With HSE06 ΔSCF on r2SCAN+rVV10 geometries, we obtain for an N atom (in C4H12NSi; bonded to 2 C and Si, and to Si of the surface) of reacted SiH2(NEt2)2 (split into C4H12NSi (on Si) and C4H10N (on Si)) on bare Si(100), with buckled dimers (p(2×2)) (coverage 0.42 per nm²) (remark: not checked against measurements; other products may be lower) a N 1s CLS relative to N bonded to 2 C and one Si in free bis(diethylamino)silane of 1.64 eV.
Calculations on a regular Si-Si bond + F near the SiO<sub>2</sub>/Si(001) interface (model 2) (at a depth of 1.9 Å in the Si from interface 1) with HSE06 (remark: one site in one model; the passivant doesn't stay bonded at the defect; the defect moves or rebonds away from this site; its rebonding leaves an atom further out short of a bond; not checked against measurements) yield an E<sub>bind</sub> (isolated F atom reference, E<sub>F</sub> = E<sub>CBM</sub>(Si), > 0 if bound) of 3.90 eV.
With r2SCAN+rVV10//rev-vdW-DF2, we obtain for CoCl adsorbed on (100)-oriented CoSi with Co/Si termination after predeposition of 13.7 Si atoms/nm² (1.17 nm² of surface per periodic cell) (remark: the same calculation in rev-vdW-DF2 missed its lab check on clean surfaces; the surface itself rearranges; the layer rearranges into a higher form than its reference, and a lower one may exist; the slab's lower magnetic state isn't used) a formation energy (reference species: Co(s), HCl(g), H<sub>2</sub>(g)) of -1.55 eV.
Calculations on the ligand transfer F* + SiHCl3 → Cl* + SiHFCl2, which hands Cl to a top Zn atom (originally bonded to 4 F and 1 O) on fluorine-passivated wurtzite ZnO(10-10) with 11.9 fluorine atoms per nm² (simulation cell with a 1.34 nm² cross-section parallel to the surface) with r2SCAN+rVV10 (remark: the ligand ends on another atom; the surface is metastable, as it has a lower form) yield a change in zero-point energy from the separated reactants to the separated products of 0.02 eV.
With HSE06 on r2SCAN geometries, we obtain for a Ga atom (bonded to 4 O; 3.07 Å from the defect) at an O vacancy (charge +2; the missing O was bonded to 3 Ga; nearest metals Ga at 1.6 Å, Ga at 2.1 Å, Ga at 2.2 Å, Ga at 3.1 Å and Ga at 3.3 Å) in glassy Ga<sub>2</sub>O<sub>3</sub> (remark: such values missed their lab check; a learned potential made the glass; includes a lasting rearrangement of the glass; the sign means little, as η is near 1) a ⁷¹Ga quadrupole coupling C_Q (eQV_zz/h) of -15.0 MHz.
Calculations on the gas-phase dissociative electron attachment e⁻ + VCpF → VF⁻ + Cp with PBE0-D3(BJ)//ωB97X-D3(BJ) (remark: not checked against measurements) yield a thermodynamic threshold (T = 0 K) of 3.75 eV.
With r2SCAN molecular dynamics, we obtain for the recoil ejection of Ge from the surface of initially bare Ge(100), with buckled dimers (p(2×2)), then modified (added O: 0.8 per nm²) (kick along the outward normal to the Ge atom, which has 2 Ge-Ge and 1 Ge-O bonds to the surface and lies 0.07 Å below the highest atom, 1.28 nm² cell at 0 K) (remark: this method missed its lab check on differences between elements' cohesive energies; a weaker kick sends it skimming sideways, and might free it in the end) a minimum recoil energy for the Ge to leave as GeO of 6.00 eV.
With r2SCAN+rVV10, we obtain for a Si atom (bonded to C and 3 Cl) of intact adsorbed SiMeCl3 on pristine molybdenum (110) substrate (adsorbed at an areal density of 0.89/nm²) (remark: at best metastable, as a reacted form is lower) an interatomic distance between bonded Si and C atoms of 1.83 Å, a minimum Si–Cl bond length of 2.03 Å, a largest bond length d(Si–Cl) of 2.08 Å and a z coordinate relative to the highest non-hydrogen atom of the slab without adsorbate of 3.7 Å.
With HSE06 on r2SCAN geometries, we obtain for heavily Tl-doped Si<sub>3</sub>Ge (P-4m2) with 6.25% substitution on the Ge sublattice (7.5×10²⁰ cm⁻³) (ordered alloy supercell, periodic charge-neutral doping, pristine r2SCAN lattice constants, SOC not included) (remark: this method missed its lab check) a computed ΔE<sub>g</sub> (undoped host, same hole density, jellium background) of -0.022 eV, an optical mass of the pristine host at the same hole density with compensating jellium of 0.343 m_0 and a ħω_p (unscreened, undoped host with jellium background, equal hole density) of 1.74 eV.
Calculations on interstitial Cl (1.5 Å into the orthorhombic Hf0.5Zr0.5O2 from the electrode's outer plane that the polarization points towards; nearest its centre are Cl at 0.0 Å, Ti at 2.4 Å and Ti at 2.5 Å) in a stack of TiN(111)/orthorhombic Hf<sub>0.5</sub>Zr<sub>0.5</sub>O<sub>2</sub>/TiN(111) stack with 5.6 additional O atoms per nm² with PBEsol on r2SCAN geometries (remark: atoms' shifts narrowly missed their lab check; one small model of the interface; the oxide has a head-to-head domain wall; includes a wider rearrangement of the stack; atoms move off their sites) yield a change in initial-state Ti 2p binding energy caused by the defect at one atom 2.4 Å from its centre of -0.32 eV, a defect-induced chemical shift of the titanium 2p binding energy (initial state, one atom, lower-valued of 2 environments at 2.5 Å from the defect centre) of -0.39 eV, an initial-state contribution to the defect-induced Ti 2p binding-energy shift ΔE<sub>B</sub> of an individual atom 2.5 Å from the defect center (algebraically higher of 2 distinct shifts at that distance) of -0.29 eV, an initial-state ΔBE(Hf 4f) due to the defect (avg. of 2 atoms, 2.6 Å from defect center) of 0.01 eV, a defect-induced chemical shift of the oxygen 1s binding energy (initial state, one atom, lower-valued of 2 environments at 2.7 Å from the defect centre) of -0.01 eV and an initial-state contribution to the defect-induced O 1s binding-energy shift ΔE<sub>B</sub> of an individual atom 2.7 Å from the defect center (algebraically higher of 2 distinct shifts at that distance) of 0.10 eV.
With ωB97X-D3(BJ), we obtain for gaseous NbCl5(PMe3) (name: pentachloro(trimethylphosphine)niobium) a zero point energy (ZPE) of 3.351 eV.
With HSE06, we obtain for Ir on Ti's site in tetragonal SrTiO3 (space group I4/mcm) (charge 0, spin 1/2, about C1 symmetry, nucleus: O with 2 Ti at 1.88 to 2.03 Å and 2 Sr at 2.67 to 2.69 Å, 4.44 Å from the atom with the most spin) (remark: some of the distortion may be the host's own) a ¹⁷O Fermi contact term of -0.86 MHz, an A<sub>dip</sub>(¹⁷O) (A∥ = A<sub>iso</sub> + 2A_dip) of -1.19 MHz, a C<sub>Q</sub>(¹⁷O) of -1.01 MHz, a η of 0.06, a net unpaired spin inside the atomic Voronoi polyhedron of 0.007 electrons and a spin-up minus spin-down p occupation in the atom's PAW sphere of 0.005 electrons.